DFT results

| Formula | Space group | System | Functional | Remark | Formation enthalpy [eV] |
|---|---|---|---|---|---|
| SnGe$_{2}$SeTe$_{2}$ | P3m1 | neutral Sn antisite on the Ge site (6-fold site), 24-atom supercell, elemental reference states | PET-OMat-S (machine-learned potential) | - | -0.36 |
| ordered Ge$_{1.5}$Si$_{1.5}$N$_{4}$ | Cc | neutral N-site vacancy (site 2 of 8), 28-atom supercell, elemental reference states | MS2 | doubtful: it includes the strain energy of another functional's geometry | 4.62 |
| Y-Pd compound Y$_{3}$Pd$_{4}$ | R$\bar{3}$ | neutral Pd antisite on the Y site, 28-atom supercell, Y-rich conditions | r²SCAN | - | 3.27 |
| Mg-Ag-In compound Mg$_{2}$Ag$_{3}$In$_{3}$ | P$\bar{6}$m2 | neutral Ag antisite on the Mg site (site 2 of 2), 24-atom supercell, elemental reference states | GGA-PBEsol | doubtful: it includes the strain energy of another functional's geometry | 0.47 |
| GaAlInN$_{3}$ (gallium aluminum indium nitride) | P3m1 | neutral N interstitial, 24-atom supercell, elemental reference states | LAK | doubtful: it includes the strain energy of another functional's geometry | 3.79 |
| ordered Ge$_{0.25}$Si$_{0.75}$O$_{2}$ | C2/m | neutral Ge antisite on the Si site (site 2 of 2), 36-atom supercell, elemental reference states | SevenNet-l3i5 (machine-learned potential) | - | 3.15 |
| ordered NbAs$_{0.25}$P$_{0.75}$ | Cm | neutral P-site vacancy (site 2 of 3), 24-atom supercell, elemental reference states | GGA-PBE | - | 4.27 |
| YNbO$_{4}$ (yttrium niobium oxide) | P2/c | neutral H interstitial, 24-atom supercell, elemental reference states | GGA-PBE | - | 1.70 |
| SiGe | P3m1 | neutral Ge vacancy (next to 4 Ge), 24-atom cell, Ge-rich | GGA-PBE | doubtful | 2.24 |
| ordered Sc$_{0.25}$Ga$_{0.25}$Al$_{0.5}$N | Pm | neutral N interstitial, 32-atom supercell, elemental reference states | DFT-LDA | doubtful: it includes the strain energy of another functional's geometry | 2.25 |
| BN | P$\bar{6}$m2 | neutral N-site vacancy (site 1 of 2), 36-atom supercell, B-rich conditions | rev-vdW-DF2 | - | 5.25 |
| LaAlO$_{3}$ (lanthanum aluminum oxide) | I4/mcm | neutral La-site vacancy, 40-atom supercell, elemental reference states | MACE-MPA-0+D3(BJ) (machine-learned potential) | - | 12.20 |
| ordered Hf$_{0.75}$Ti$_{0.25}$O$_{2}$ | I$\bar{4}$2m | neutral O-site vacancy (4-fold site), 24-atom supercell, elemental reference states | SevenNet-0 (machine-learned potential) | - | 5.97 |
| LaCu$_{2}$Ge$_{2}$ (lanthanum copper germanide) | I4/mmm | neutral Ge-site vacancy, 25-atom supercell, elemental reference states | GGA-PBEsol | - | 2.35 |
| ordered Mg$_{0.5}$Zn$_{0.5}$Al$_{2}$O$_{4}$ | F$\bar{4}$3m | neutral O-site vacancy (next to 3 Al and 1 Zn), 28-atom supercell, elemental reference states | GGA-PBE | doubtful: it includes the strain energy of another functional's geometry | 5.52 |
| β-Ga2Se3 | Cc | neutral Se vacancy (site 3 of 3), 30-atom cell, Se-rich | GGA-PBEsol | - | 2.58 |
| Y-Sc-Fe compound YScFe$_{4}$ | F$\bar{4}$3m | neutral Sc-site vacancy, 24-atom supercell, elemental reference states | GGA-PBEsol | - | 2.77 |
| MgCuO₂ | I4₁/amd, no. 141 | neutral Mg monovacancy (VMg), 32-atom cell, from the pure elements | PET-MAD-S 1.6 (machine-learned potential) | - | 6.98 |
| ordered In$_{0.25}$Ga$_{0.5}$Al$_{0.25}$Sb | R3m | neutral Sb interstitial, 32-atom supercell, elemental reference states | AM05 | doubtful: it includes the strain energy of another functional's geometry | 2.39 |
| GaAlAsSb | P3m1 | neutral Ga-on-Al antisite, 36-atom cell, from the pure elements | PBE+D3(BJ) | doubtful: it includes the strain energy of another functional's geometry | 0.17 |
| AlGaB4N6 | Pm | neutral B vacancy (site 3 of 4), 24-atom cell, from the pure elements | GGA-PBEsol | - | 7.34 |
| NbMo$_{2}$CN$_{2}$ | P3m1 | neutral H interstitial, 24-atom supercell, elemental reference states | r²SCAN | - | 0.88 |
| Sc3InGa2N6 | Cm | neutral In-on-Sc antisite (site 2 of 3), 24-atom cell, from the pure elements | r2SCAN+SOC | doubtful: it includes the strain energy of another functional's geometry | 4.79 |
| ordered Hf$_{1.5}$Ti$_{1.5}$N$_{2}$ | R32 | neutral Ti interstitial, 40-atom supercell, elemental reference states | PET-OMAD-S (machine-learned potential) | - | 4.97 |
| β-Ge$_{3}$N$_{4}$ | - | neutral Ge-site vacancy, 28-atom supercell, Ge-rich conditions | MS2 | doubtful: it includes the strain energy of another functional's geometry | 8.19 |
| ordered NbW$_{0.5}$Mo$_{0.5}$Se$_{4}$ | Pmm2 | neutral Se-site vacancy (next to 2 Mo and 1 Nb), 24-atom supercell, elemental reference states | r2SCAN+rVV10 | doubtful: it includes the strain energy of another functional's geometry | 2.98 |
| ordered PbS$_{0.5}$Se$_{0.25}$Te$_{0.25}$ | P$\bar{1}$ | neutral Te-site vacancy, 32-atom supercell, elemental reference states | GGA-PBEsol | doubtful | 1.74 |
| Co3In2S2 | R-3m | neutral H interstitial, 28-atom cell, from the pure elements | PET-OMat-S (machine-learned potential) | - | 0.33 |
| Pt$_{3}$NiGeSi$_{3}$ | Pm | neutral H interstitial, 32-atom supercell, elemental reference states | PET-OMAD-S (machine-learned potential) | - | 0.97 |
| TiPdGe (titanium palladium germanide) | P31m | neutral Pd antisite on the Ge site (next to 6 Pd and 3 Ti), 27-atom supercell, elemental reference states | PBE+rVV10L | doubtful: it includes the strain energy of another functional's geometry | 1.42 |
| MgCdZn$_{4}$O$_{6}$ (magnesium cadmium zinc oxide) | P1 | neutral F interstitial, 24-atom supercell, elemental reference states | RPBE | doubtful: it includes the strain energy of another functional's geometry | 0.17 |
| ordered Hf$_{0.5}$Ti$_{0.5}$Si$_{2}$ | F222 | neutral Hf-site vacancy, 36-atom supercell, elemental reference states | PET-MAD-S 1.6 (machine-learned potential) | - | 3.88 |